Crystal & Symmetry & Method & Remark & E$_{form}$ [eV atom⁻¹] \\
\hline
HfN$_{3}$RuZr & P2$_{1}$/m & DFT-LDA & doubtful: it includes the strain energy of another functional's geometry & -1.39 \\